Simulation summary

compound	space group	theory	result
CsRb2BiCl6	P2_1/c	r2SCAN+rVV10	modulus of the rubidium nuclear quadrupole coupling e²Qq/h 10.2 MHz; highest zero-field quadrupole resonance frequency of the Rb nuclei 5.26 MHz; main component V_zz of the EFG tensor at Bi -4.18 ×10²¹ V/m²; electric field gradient asymmetry η at the bismuth nucleus 0.83; modulus of the bismuth nuclear quadrupole coupling e²Qq/h 42.7 MHz; highest zero-field quadrupole resonance frequency of the Bi nuclei 6.70 MHz
La2Au4Al3Si	P-4m2	DFT (r2SCAN)	shear modulus 43.5 GPa; E-modulus 115 GPa; Poisson ratio 0.32; ρ_calc 9.53 g/cc; B 104 GPa; A^U 0.36
ZrTa2AlC2	P63/mmc	DFT (r2SCAN)	ρλ figure of merit along the worst transport axis 50.3 ×10⁻¹⁶ Ω m²
CoPO4	Pna2_1	r2SCAN+U	energy above the hull (EAH) 68 meV/atom; ρ_calc 2.90 g/cc
Ca2Co5B4	Fmmm	DFT (r2SCAN)	⟨ε_2^inter⟩ (800–2500 nm) 29
CdZnTeSe	R3m	r2SCAN+rVV10	K/μ 2.77; longitudinal wave velocity 3.73 km s⁻¹; v_t 1.84 km s⁻¹; mean sound speed 2.06 km s⁻¹; Debye characteristic temperature 202 K; minimum lattice thermal conductivity 0.44 W/(m K)
Mn4PuS8	R-3m	DFT (r2SCAN)	N(E_F) with SOC 0.51 per eV per atom
SbAs2P	R3m	r2SCAN+rVV10	avg. Bader charge (Sb) 0.59 e; avg. Bader charge (As) -0.02 e; avg. Bader charge (P) -0.55 e
Mg2PdAu6	C2/m	DFT (r2SCAN)	Pd 4d orbital occupancy per atom 9.6; mean energy of the filled palladium 4d states measured from the Fermi level -2.74 eV; Au 5d orbital occupancy per atom 9.8; mean energy of the filled gold 5d states measured from the Fermi level -4.61 eV
CaZn3Sn4O12	Im-3	DFT (r2SCAN)	Zn–O nearest-neighbor distance 2.03 Å; Sn–O nearest-neighbor distance 2.06 Å; Ca–O nearest-neighbor distance 2.72 Å
La2Pd5Ga4	Fmmm	DFT (r2SCAN)	interband contribution to ε_2 at 0.5 eV 80; interband contribution to ε_2 at 0.75 eV 68; interband contribution to ε_2 at 1 eV 39; interband contribution to ε_2 at 1.25 eV 20; interband contribution to ε_2 at 1.5 eV 18; interband contribution to ε_2 at 2 eV 13
AuGeTeO6	C2/c	DFT (r2SCAN)	shear modulus 45.6 GPa; E-modulus 121 GPa; Poisson ratio 0.32; ρ_calc 7.41 g/cc; B 101 GPa; A^U 1.5